Simulation summary

## monoclinic HfO2 in P21/c, N on O's site next to Si on Hf's site, in its lowest form at each charge
hybrid DFT (HSE06) results
remark: not checked against measurements
(3+/2+) CTL above the VBM: 2.16 eV
dε(+3/+2)/dP, referenced to the VBM: 26 meV/GPa
shift per unit pressure of the (+3/+2) trap depth measured from the conduction band edge, E<sub>C</sub> − E<sub>T</sub>: -26 meV/GPa

## La/Al co-doped SrTiO<sub>3</sub> perovskite (1 La replacing Sr and 1 Al replacing Ti per 4 f.u.), lowest arrangement found, (001) film at 0% biaxial strain, space group P1, pseudocubic axes a ≤ b
r2SCAN+rVV10 results
remark: not checked against measurements; for one orientation of the dopants; the cell is polar, so this may be a frozen ferroelectric's response; omits the quantum motion that keeps real SrTiO3 non-polar; includes local shifts around the defects
polarization estimated from nominal ionic charges: 1.4 μC/cm²

## low-density a-InGaZnO<sub>4</sub> model with ρ = 5.53 g·cm⁻³, O atom (bonded to 1 Ga and 2 Zn; 3.25 Å from the defect) at an O vacancy holding one H (charge -1; as H on metal; the missing O was bonded to 1 In and 2 Ga; nearest metals Ga at 1.6 Å, In at 2.1 Å, Ga at 2.5 Å, Zn at 3.4 Å and In at 3.5 Å)
LAK on r2SCAN geometries results
remark: such values missed their lab check; a learned potential made the glass; metals trap two of the electrons, and in HSE06 such forms are almost never as stable as charge +1; includes a lasting rearrangement of the glass
¹⁷O quadrupolar coupling constant C_Q: 3.90 MHz

## Si(111), with one H on each top Si atom, etch step (*Si)2SiCl2 + HCl(g) → (*Si)SiCl3 + *SiH (HCl breaking the Si-Si back bond; once the site has reacted with 1 HCl), 1.15 nm² cell
transition-state theory on r2SCAN+rVV10 results
remark: this method missed its lab check on barriers
lg(r/s⁻¹) per free surface site at 25 °C, starting from the gas at a pressure of 1 Torr: -22.0
lg(r/s⁻¹) per free surface site at 250 °C, starting from the gas at a pressure of 1 Torr: -11.4
lg(r/s⁻¹) per free surface site at 600 °C, starting from the gas at a pressure of 1 Torr: -5.6
log10 of the unimolecular rate constant in s⁻¹ at 25 °C, adsorbed state to transition state: -15.8
log10 of the unimolecular rate constant in s⁻¹ at 250 °C, adsorbed state to transition state: -4.0

## HfO<sub>2</sub>/nitrided SiO<sub>2</sub>/Si(001), O atom (bonded to 2 Si at 1.66 to 1.87 Å with an angle of 118°; 2.8 Å from the defect's centre; 1.3 Å into the amorphous SiO2 from the Si/SiO2 interface at the channel's upper face) at a Si dangling bond (backed by three Si) (charge -1; 0.5 Å into the Si from the Si/SiO2 interface at the channel's upper face) in a stack
HSE06 ΔSCF results
remark: atoms' shifts narrowly missed their lab check; one small model of the interface
change in the same atom's O 1s binding energy on introducing the defect: -1.91 eV

## bare W(110), ordered monolayer of the thiol C11H24OS (R-SH → RS* + ½ H2, R = 11-hydroxyundecyl)
r2SCAN+rVV10 on rev-vdW-DF2 geometries results
remark: not checked against measurements; a small difference, which magnifies errors
ΔE<sub>rxn</sub> per additional molecule for a coverage change from 3.54 to 4.04 nm⁻² (exothermic if negative): -3.4 eV
ΔE<sub>rxn</sub> per additional molecule for a coverage change from 4.04 to 4.72 nm⁻² (exothermic if negative): -3.3 eV

## amorphous SiO<sub>2</sub> with 4.1 OH per 100 Å² of surface, reaction O-H* + Ta(NtBu)(NMe2)3 → O-Ta(NHtBu)(NMe2)3* (Ta(NtBu)(NMe2)3 = (tert-butylimido)tris(dimethylamido)tantalum), 1.45 nm² cell
r2SCAN+rVV10 results
remark: not checked against measurements; one patch of a glass that a learned potential made; the reference surface relaxed to a lower form; the slab has a lower form
reaction energy to the adsorbed products, relative to the separated reactants: -2.49 eV

## layered hexagonal AlN alloyed with Sc (33.3% of the cation sublattice), flat layers imposed, stress-free, one quasi-random Al32Sc16N48 cell
HSE06 on r2SCAN+rVV10 geometries results
remark: not checked against measurements
E<sub>VBM</sub> − E<sub>VBM</sub>(wurtzite), aligned at the anions: 1.32 eV
conduction band minimum relative to that of the wurtzite phase, anion-aligned: -0.53 eV

## wurtzite ZnO in P63mc, vacancy of O next to interstitial H, net spin 1 μB at charge +2 and 0 μB at charge +1, in a metastable form at charge +1
DD-r2SCAN results
remark: one charge is never the lowest (negative U); the pair isn't bound at some charges; such values missed their lab check
0 K emission peak width (FWHM) for capture of a CBM electron by the +2 charge state: 0.36 eV

## tetragonal (P42/nmc) HfO2 with Sc on 6.25% of the cation sites and compensating vacancies on 1.56% of the O sites, clamped to the polar phase's (111) plane at +2% biaxial strain, in its own lowest orientation, one quasi-random Hf30Sc2O63 cell
r2SCAN+rVV10 results
remark: the tetragonal cell is distorted, and is tetragonal only on average
effective coordination number of Sc: 5.6
mean bond length at Sc sites: 2.124 angstrom
effective coordination number of Hf: 6.6
mean bond length at Hf sites: 2.130 angstrom
effective coordination number of O: 3.4
mean bond length at O sites: 2.131 angstrom

## an isolated pair of neutral Br and Nb atoms, lowest electronic state found, head-on collision, by centre-of-mass energy
scalar-relativistic CCSD(T) results
remark: not checked against measurements; less sure, as one determinant describes the pair poorly
minimum interatomic separation R<sub>min</sub> in a collision at 1 eV: 1.852 angstrom
minimum interatomic separation R<sub>min</sub> in a collision at 3 eV: 1.781 angstrom
minimum interatomic separation R<sub>min</sub> in a collision at 10 eV: 1.627 angstrom

## tetragonal (P42/nmc) Hf0.5Zr0.5O2 with C on 6.25% of the cation sites, stress-free, one quasi-random Hf15Zr15C2O64 cell
r2SCAN+rVV10 results
remark: the tetragonal cell is distorted, and is tetragonal only on average
mean Z* of C: 2.62 e
mean Z* of Hf: 5.21 e
mean Z* of Zr: 5.33 e
mean Z* of O: -2.55 e